r2SCAN+U run on NiU3O10 (P-1) finished: phonon contribution to the Helmholtz free energy (T = 50 K) = 60 meV/atom, phonon contribution to the Helmholtz free energy (T = 100 K) = 58 meV/atom, phonon contribution to the Helmholtz free energy (T = 200 K) = 46 meV/atom, phonon contribution to the Helmholtz free energy (T = 298 K) = 27 meV/atom, phonon contribution to the Helmholtz free energy (T = 600 K) = -70 meV/atom, phonon contribution to the Helmholtz free energy (T = 1000 K) = -254 meV/atom
r2SCAN meta-GGA run on MgZnO2 (P3m1) finished: phonon contribution to the Helmholtz free energy (T = 50 K) = 64 meV/atom, phonon contribution to the Helmholtz free energy (T = 100 K) = 63 meV/atom, phonon contribution to the Helmholtz free energy (T = 200 K) = 54 meV/atom, phonon contribution to the Helmholtz free energy (T = 298 K) = 38 meV/atom, phonon contribution to the Helmholtz free energy (T = 600 K) = -48 meV/atom, phonon contribution to the Helmholtz free energy (T = 1000 K) = -217 meV/atom
r2SCAN+U run on CuFe5O8 (F-43m, no. 216) finished: phonon contribution to the Helmholtz free energy (T = 50 K) = 63 meV/atom, phonon contribution to the Helmholtz free energy (T = 100 K) = 62 meV/atom, phonon contribution to the Helmholtz free energy (T = 200 K) = 54 meV/atom, phonon contribution to the Helmholtz free energy (T = 298 K) = 39 meV/atom, phonon contribution to the Helmholtz free energy (T = 600 K) = -46 meV/atom, phonon contribution to the Helmholtz free energy (T = 1000 K) = -214 meV/atom
r2SCAN meta-GGA run on ZnPtSbO6 (P-31c) finished: phonon contribution to the Helmholtz free energy (T = 50 K) = 69 meV/atom, phonon contribution to the Helmholtz free energy (T = 100 K) = 67 meV/atom, phonon contribution to the Helmholtz free energy (T = 200 K) = 58 meV/atom, phonon contribution to the Helmholtz free energy (T = 298 K) = 42 meV/atom, phonon contribution to the Helmholtz free energy (T = 600 K) = -42 meV/atom, phonon contribution to the Helmholtz free energy (T = 1000 K) = -209 meV/atom
r2SCAN meta-GGA run on Sr3CuPtO6 (C2/c, no. 15) finished: phonon contribution to the Helmholtz free energy (T = 50 K) = 55 meV/atom, phonon contribution to the Helmholtz free energy (T = 100 K) = 53 meV/atom, phonon contribution to the Helmholtz free energy (T = 200 K) = 42 meV/atom, phonon contribution to the Helmholtz free energy (T = 298 K) = 22 meV/atom, phonon contribution to the Helmholtz free energy (T = 600 K) = -78 meV/atom, phonon contribution to the Helmholtz free energy (T = 1000 K) = -266 meV/atom
r2SCAN meta-GGA run on IrP2 (P21/c) finished: phonon contribution to the Helmholtz free energy (T = 50 K) = 57 meV/atom, phonon contribution to the Helmholtz free energy (T = 100 K) = 56 meV/atom, phonon contribution to the Helmholtz free energy (T = 200 K) = 47 meV/atom, phonon contribution to the Helmholtz free energy (T = 298 K) = 30 meV/atom, phonon contribution to the Helmholtz free energy (T = 600 K) = -60 meV/atom, phonon contribution to the Helmholtz free energy (T = 1000 K) = -236 meV/atom
r2SCAN meta-GGA run on Pd2Zn (Pnma, no. 62) finished: phonon contribution to the Helmholtz free energy (T = 50 K) = 26 meV/atom, phonon contribution to the Helmholtz free energy (T = 100 K) = 22 meV/atom, phonon contribution to the Helmholtz free energy (T = 200 K) = 1 meV/atom, phonon contribution to the Helmholtz free energy (T = 298 K) = -32 meV/atom, phonon contribution to the Helmholtz free energy (T = 600 K) = -175 meV/atom, phonon contribution to the Helmholtz free energy (T = 1000 K) = -425 meV/atom
r2SCAN+rVV10 run on Sr6SeS5 (C2/m) finished: phonon contribution to the Helmholtz free energy (T = 50 K) = 28 meV/atom, phonon contribution to the Helmholtz free energy (T = 100 K) = 25 meV/atom, phonon contribution to the Helmholtz free energy (T = 200 K) = 5 meV/atom, phonon contribution to the Helmholtz free energy (T = 298 K) = -26 meV/atom, phonon contribution to the Helmholtz free energy (T = 600 K) = -164 meV/atom, phonon contribution to the Helmholtz free energy (T = 1000 K) = -406 meV/atom